Simulation summary

W3MoGeSi7 (Cm, monoclinic) (+1.2% biaxial strain in the (001) plane) was studied in PBEsol, where its average volume per atom equals 13.8 Å³/atom.
Within PBEsol, CoPd3Cu2Sn6 (P-3m1) is found to have an electronic density of states near the Fermi level (within about 0.4 eV) of 0.498 states/eV per atom.
SiO2 (Pna2_1, orthorhombic) (+1.5% biaxial strain in the (001) plane) was studied in non-SCC DFTB (tight binding), where its energy relative to the unstrained structure equals 1.092 meV atom⁻¹ and its average in-plane normal stress (+ tensile, − compressive) equals 0.836 GPa.
Ti2Mn3Si (P63/mmc) was studied in PBE, where its a equals 4.765 Å and its unit cell dimension c equals 7.794 Å.